| crystal | case | functional | remark | stable charge with the Fermi level at the VBM of amorphous La2O3 [e] | stable charge with the Fermi level at the CBM of amorphous La2O3 [e] |
|---|---|---|---|---|---|
| O vacancy in the vicinity of the a-HfO2/a-La2O3 interface | z = 5.8 Å into a-La2O3 (z = 0 at interface 2), bonding neighbors: 4 La | r2SCAN | one site in one model; shallow levels aren't counted; includes a wider rearrangement of the stack; a lower structure may be missing | 2 | 0.00 |